DFT results

With DD-RSH-CAM, we obtain for GaAlS2Se in Cm, No. 8 a theoretical band gap Eg of 2.59 eV.
With MACE-MPA-0 (machine-learned potential), we obtain for Pb7Se4Te3 in R3m, No. 160 a G_VRH of 21.28 GPa, an E_VRH of 54.46 GPa, a second-order elastic constant C11 of 68.01 GPa, a second-order elastic constant C12 of 23.89 GPa, a second-order elastic constant C13 of 31.87 GPa and a second-order elastic constant C33 of 59.43 GPa.
With r2SCAN+D3(BJ), we obtain for Bi3SbSe2Te4 in Pm, No. 6 a ΔHf of -0.31 eV/atom.
Calculations on InCu5Te in P4/mmm, No. 123 with DFT-PBEsol (remark: without LO-TO splitting) yield a top zone-centre optical mode of 199 cm-1.